First-principles data

ωB97M-V//r2SCAN+rVV10 predicts that the ligand transfer F* + SiHCl(CH3)2 → Cl* + SiHF(CH3)2, which hands Cl to a top Zn atom (originally bonded to 5 F) on ZnF2 (110) (1.65 nm² cell) (remark: not checked against measurements) has an adsorption energy of the unreacted molecule (negative = exothermic) of -1.04 eV, a ΔEr from isolated reactants to desorbed products of -0.49 eV, an energy of the adsorbed product state with respect to the separated reactants of -1.04 eV, a product desorption energy of 0.55 eV and a ΔE_rxn (separated reactants → separated products, lowest-energy surface configuration found) of -0.67 eV.
transition-state theory on ωB97M-V//r2SCAN+rVV10 gives the reaction [C2F3O2]* + HfCl4 → Cl* + [C2F3O2]HfCl3 at a full inhibitor layer of CF3COOH (bound by CF3COOH + OH* → C2O2F3* + H2O; 3.4 per nm²) on amorphous SiO2 surface bearing 4.1 OH groups per nm² (1.45 nm² cell, gas at 10 Pa) (remark: not checked against measurements; an unconfirmed saddle; one patch of a glass that a learned potential made; the slab has a lower form; with estimated vibrations) a base-10 logarithm of the per-site net rate in s⁻¹ at 150 °C, assuming no competing reactions of -7.6, a base-10 logarithm of the per-site net rate in s⁻¹ at 250 °C, assuming no competing reactions of -6.3 and a base-10 logarithm of the per-site net rate in s⁻¹ at 350 °C, assuming no competing reactions of -5.4.